wurtzite GaN (P63mc), Sb on Ga's site, charge +1, 1 unpaired electron; DFT (r2SCAN); separation between the antimony atom and each of its 3 nearest nitrogen atoms: 2.09 Å; k$_{stretch}$(Sb–N) for the 3 nearest N atoms: 10.7 eV/Å²; 4th shortest Sb–N interatomic distance: 2.12 Å; bond-stretching force constant k between Sb and its 4th closest N atom: 7.7 eV/Å²